{"compound": "InGaSe2", "space_group": "P4/mmm", "method": "LDA", "average DOS within approximately ±0.4 eV of the Fermi level [states/eV per atom]": 0.383}
{"compound": "ε-FeSi-type NiSi", "method": "LDA", "average DOS within approximately ±0.4 eV of the Fermi level [states/eV per atom]": 0.345}
{"compound": "Mg2Pb", "space_group": "P-3m1", "system": "neutral native Mg interstitial, supercell of 27 atoms", "method": "LAK", "average DOS within approximately ±0.4 eV of the Fermi level [states/eV per atom]": 0.376}
{"compound": "In2SiS", "space_group": "R3m", "system": "neutral antisite In on the Si sublattice, supercell of 28 atoms", "method": "r2SCAN", "average DOS within approximately ±0.4 eV of the Fermi level [states/eV per atom]": 0.213}
{"compound": "TiTa2NbO8", "space_group": "Imm2", "method": "r2SCAN", "average DOS within approximately ±0.4 eV of the Fermi level [states/eV per atom]": 0.374, "degree of spin polarisation around EF [%]": 35.41}
{"compound": "ZrNi4Zn", "space_group": "F-43m", "system": "neutral Zr vacancy, 24-atom cell", "method": "r2SCAN", "average DOS within approximately ±0.4 eV of the Fermi level [states/eV per atom]": 0.699}
{"compound": "pyrite-type CuSe2", "method": "PBE+D3(BJ)", "average DOS within approximately ±0.4 eV of the Fermi level [states/eV per atom]": 0.587}
{"compound": "Si2CGe", "space_group": "P6_3mc", "system": "P incorporated on the C sublattice, substitution level 1/8", "method": "revTPSS", "average DOS within approximately ±0.4 eV of the Fermi level [states/eV per atom]": 0.193}
{"compound": "Sn2Si3C2Ge3", "space_group": "Cm", "system": "In substituting for Sn (3-fold site), 1 in 6", "method": "r2SCAN+SOC", "average DOS within approximately ±0.4 eV of the Fermi level [states/eV per atom]": 0.116}
{"compound": "Zr5Al2C3", "space_group": "C2/m", "method": "PBEsol", "average DOS within approximately ±0.4 eV of the Fermi level [states/eV per atom]": 0.360}
{"compound": "V2AlC MAX phase", "system": "Pb incorporated on the Al sublattice, substitution level 1/8", "method": "r2SCAN", "average DOS within approximately ±0.4 eV of the Fermi level [states/eV per atom]": 0.567}
{"compound": "CaSiGe", "space_group": "R3m", "method": "PBEsol", "average DOS within approximately ±0.4 eV of the Fermi level [states/eV per atom]": 0.255}